Calculated properties

Within r2SCAN+rVV10, C$_{10}$H$_{10}$BrF$_6$N$_2$P (P2$_1$/c) is found to have an electron density of states mass of 1.9 m_e, an effective density of conduction states at 300 K of 6.7e+19 per cm³, a distance to the next conduction band of 0.08 eV, a hole mass of 1.9 m_e, a hole density of states mass of 8.2 m_e and an effective density of valence states at 300 K of 5.9e+20 per cm³.
Within HSE06, C$_7$H$_8$CdN$_4$O$_5$S (P2$_1$) is found to have a calculated least direct gap of 4.92 eV and a calculated band gap with spin-orbit coupling of 4.87 eV.
IrBaGe$_2$ (Cmcm) was studied in r2SCAN, where its energy of formation equals -0.6 eV per atom.
tetragonal AgCu<sub>2</sub>AsTe<sub>4</sub> (I-42m) was studied in r2SCAN+rVV10, where its mean Bader basin volume (Ag) equals 24.5 Å³, its mean Bader basin volume (Cu) equals 16.7 Å³, its mean Bader basin volume (As) equals 24.4 Å³ and its mean Bader basin volume (Te) equals 34.5 Å³.